DFT results

MgCr2(PO4)2 in P-1, No. 2
functional: r²SCAN+U
hole effective mass along a direction 25° from [1−10]: 36 mₑ

Cr6C3N in R3, No. 146
functional: r²SCAN
Cr–N nearest-neighbor distance: 1.95 Å
Cr–C nearest-neighbor distance: 1.96 Å

YMgCuGa in F-43m
functional: r²SCAN
ε″ (interband, 0.5 eV): 12
ε″ (interband, 0.75 eV): 15
ε″ (interband, 1 eV): 23
ε″ (interband, 1.25 eV): 27
ε″ (interband, 1.5 eV): 21
ε″ (interband, 2 eV): 14

CrFe2 in I4/mmm, No. 139
functional: r²SCAN
DOS at the Fermi level: 0.77 per eV per atom